Simulation summary

[HSE] Sc3Te4 [C2/m], (001) surface, 12.6 Å film: work function = 4.54 eV
[GGA-PBEsol] ScTe(11-20) slab [No. 194], film thickness 8.1 Å: work function = 3.63 eV